Within r2SCAN+U, RbFeO2 (space group Pbca) is found to have a nearest neighbours (Fe–O) of 1.87 Å and a nearest neighbours (Rb–O) of 2.83 Å.
Within r2SCAN+U, PuPO4 (space group P21/c) is found to have a nearest neighbours (P–O) of 1.53 Å and a nearest neighbours (Pu–O) of 2.41 Å.
HgNb$_2$O$_6$ (space group C2/m, monoclinic) was studied in r2SCAN, where its nearest neighbours (Nb–O) equals 1.77 Å and its nearest neighbours (Hg–O) equals 2.14 Å.
Within r2SCAN, V5Ir2Pt4 (space group Pbam) is found to have a nearest neighbours (V–Ir) of 2.49 Å, a nearest neighbours (V–Pt) of 2.67 Å and a nearest neighbours (Pt–Pt) of 2.74 Å.
Y$_4$CuGa$_3$ (space group P4/mmm, tetragonal) was studied in r2SCAN, where its nearest neighbours (Y–Cu) equals 3.06 Å and its nearest neighbours (Y–Ga) equals 3.06 Å.
Zr2TeSe2 (space group C2/c) was studied in r2SCAN, where its nearest neighbours (Zr–Se) equals 2.67 Å and its nearest neighbours (Zr–Te) equals 2.93 Å.
Sc5TiCo6 (space group Cmmm) was studied in r2SCAN, where its nearest neighbours (Ti–Co) equals 2.61 Å and its nearest neighbours (Sc–Co) equals 2.65 Å.
YNi4Ga (space group Cmmm) was studied in r2SCAN, where its nearest neighbours (Ni–Ga) equals 2.44 Å, its nearest neighbours (Ni–Ni) equals 2.44 Å and its nearest neighbours (Y–Ni) equals 2.77 Å.
Within r2SCAN+rVV10, Rb3In2Sb3 (space group Cmcm) is found to have a nearest neighbours (In–Sb) of 2.92 Å and a nearest neighbours (Rb–Sb) of 3.39 Å.
K$_2$Zr$_6$O$_{13}$ (space group C2/m, monoclinic) was studied in r2SCAN, where its nearest neighbours (Zr–O) equals 1.93 Å and its nearest neighbours (K–O) equals 2.79 Å.
C20H36N4O4P2S4 (space group P-1) was studied in r2SCAN+rVV10, where its nearest neighbours (H–N) equals 1.02 Å, its nearest neighbours (C–H) equals 1.08 Å, its nearest neighbours (C–N) equals 1.35 Å, its nearest neighbours (C–C) equals 1.38 Å, its nearest neighbours (C–O) equals 1.47 Å and its nearest neighbours (P–O) equals 1.58 Å.
Pd$_4$Pt$_3$Cu$_2$ (space group C2/m, monoclinic) was studied in r2SCAN, where its nearest neighbours (Pd–Cu) equals 2.64 Å, its nearest neighbours (Pt–Cu) equals 2.64 Å, its nearest neighbours (Pt–Pt) equals 2.68 Å and its nearest neighbours (Pd–Pt) equals 2.69 Å.